We ran harmonic transition-state theory on RPBE//rev-vdW-DF2 on loss of one Cl atom from adsorbed SiH3Cl to the surface, forming SiH3* and Cl*, on Si-terminated Mo5Si3(110) (remark: a lower path, on which other bonds change too, may exist; it probably has a faster way to split) and found that its log10 of the forward rate coefficient in s⁻¹ at 200 °C is -0.2, its log10 of the forward rate coefficient in s⁻¹ at 300 °C is 2.0, its log10 of the forward rate coefficient in s⁻¹ at 400 °C is 3.6, its base-10 logarithm of the per-site reverse rate constant in s⁻¹ at 300 °C and unit coverages is -3.9 and its base-10 logarithm of the reactive sticking coefficient at 300 °C is -9.8.
We ran rev-vdW-DF2 on the reaction SiCl2F2* → SiCl2F* + F* on Si-terminated C49-TiSi2(021) (axes a < c < b) (remark: this method missed its lab check) and found that its ETS − EIS, with the adsorbed reactant as initial state is 0.85 eV and its transition-state energy referenced to the vapour-phase reactant is 0.55 eV.
We ran ωB97M-V//r2SCAN+rVV10 on AlMe2Cl adsorbed on fluorinated α-Al2O3(0001), with 5.1 terminal F and 5.1 bridging F per nm² (associative (non-dissociative) adsorption at 0.73 nm⁻²) (remark: not checked against measurements; counts from the monomer, though the vapour can be largely dimers) and found that its adsorption energy (negative if bound) is -1.76 eV.
We ran transition-state theory on rev-vdW-DF2//r2SCAN+rVV10 on (cyclopentadienyl)tris(dimethylamido)hafnium adsorbed on a full inhibitor layer of diethyl sulfide (bound by Et2S → C2H5S* + C2H5*; 2.5 per nm²), less one molecule per cell, on clean Ru(0001) surface (A = 1.57 nm² per cell) (remark: not checked against measurements; with estimated vibrations) and found that its activation energy for molecular desorption from the Arrhenius equation at 250 °C is 1.58 eV, its log10(k_des/s⁻¹) for molecular desorption at 150 °C is 5.0, its log10(k_des/s⁻¹) for molecular desorption at 250 °C is 8.6 and its log10(k_des/s⁻¹) for molecular desorption at 350 °C is 11.0.
We ran GGA-PBEsol on the band of the Si-H stretch of SiH3 bonded to Sn (one mode per cell) at the reacting site after the step SiH4(g) → SiH3* + H* (at the two atoms of one dimer (bare Si and bare Sn)) on clean Si(001)-2×1 (2.4 nm² cell) (remark: not checked against measurements; the product may have lower forms) and found that its absolute IR intensity A per cell (E-field perpendicular to the surface) is 17 km/mol.
We ran rev-vdW-DF2//r2SCAN+rVV10 on the reaction Mg* + 2 F* + Hacac(g) → Mg vacancy + MgF(acac)(g) + HF(g) at a top Mg atom (originally bonded to 5 F) on (110) MgF2 surface (surface area of 1.58 nm² per cell) (remark: r2SCAN+rVV10 missed its lab check on which materials etch) and found that its net reaction energy per atom removed is 4.67 eV.
When an intermediate of the gas-phase ligand exchange IrF6 + SiH2I2 → IrF5I + SiH2FI (quartet, whose only reacting bonds are the old Ir-F and the new Si-F) is calculated with ωB97M-V//ωB97X-D3(BJ) (remark: not checked against measurements; strong spin-orbit coupling is left out), the enthalpy minus the summed enthalpies of the isolated reactants, all at 298 K is -113.7 kJ mol⁻¹.
We ran HSE on a C-for-N substitution (C_N) in Al3N4Y (space group Cm, no. 8) (ordered alloy, substitution at a 2a site surrounded by 2 aluminum and 2 yttrium atoms, on average 1.99 Å away) (remark: this charge state isn't settled) and found that its minimum C–Al interatomic distance in charge state 0 is 1.93 angstrom, its carbon displacement from the lattice site in the 0 charge state is 0.04 angstrom, its minimum C–Al interatomic distance in charge state -1 is 1.89 angstrom and its carbon displacement from the lattice site in the -1 charge state is 0.11 angstrom.
When the reaction N-H* + HfCl4 → N-HfCl3* + HCl at a full inhibitor layer of butanoic acid (bound by nPrCOOH + NH2* → C4H7O2* + NH3; 4.3 per nm²), less one molecule per cell, on a-Si3N4 with an areal density of 4.3 per nm² for NH2 and 4.3 per nm² for NH (10 Pa gas pressure, 1.16 nm² cell) is calculated with transition-state theory on rev-vdW-DF2//r2SCAN+rVV10 (remark: not checked against measurements; its edge-sharing tetrahedra may be unusually reactive; one patch of a glass that a learned potential made; the slab has a lower form; with estimated vibrations), the lg(r_net / s⁻¹) per site, competing pathways excluded, T = 150 °C is -5.9, the lg(r_net / s⁻¹) per site, competing pathways excluded, T = 250 °C is -3.9 and the lg(r_net / s⁻¹) per site, competing pathways excluded, T = 350 °C is -3.4.
When perovskite SmScO3 (stress-free, space group Pnma, pseudocubic axes a ≤ b ≤ c, single domain at 0 K and fixed strain) is calculated with LDA, the minimum eigenvalue of the total (electronic + ionic) dielectric tensor is 21.4, the intermediate principal component of the diagonalized static dielectric tensor is 24.3 and the highest principal value of the static permittivity tensor is 25.2.
We ran r²SCAN on an O atom (bonded to 1 In and 2 Ga; 2.94 Å from the defect) at interstitial H (charge +1; as a hydroxyl; nearest metals Zn at 2.4 Å, Zn at 2.6 Å, In at 2.7 Å, In at 2.7 Å and In at 2.8 Å) in non-crystalline In–Ga–Zn oxide with [In]:[Ga]:[Zn] = 2:2:1 (remark: not checked against measurements; a learned potential made the glass; without the cell's charged background, about 0.2 eV higher per unit of positive charge; with the core hole its sign may differ) and found that its initial-state chemical shift of the O 1s binding energy from its mean in the defect-free film is 0.46 eV and its initial-state O 1s core-level shift (CLS) from the same atom's binding energy in the pristine structure is 0.12 eV.
We ran r2SCAN-D4//ωB97X-D3(BJ) on the gas-phase dissociative electron attachment e⁻ + NiF(dmamp) → Ni(dmamp) + F⁻ (dmamp: 1-dimethylamino-2-methyl-2-propoxo) (remark: not checked against measurements) and found that its 0 K thermochemical threshold energy is 2.23 eV.